DFT results

Formula & Symmetry & System & Method & Result \\
\hline
Ag2HgSiTeSe3 & Cm & (001) surface & r2SCAN+rVV10 & γ_surf 0.36 J/m² \\
I2Sc2Te & R-3m & - & r2SCAN+D4 & total magnetic moment per atom 0.00 Bohr magnetons per atom \\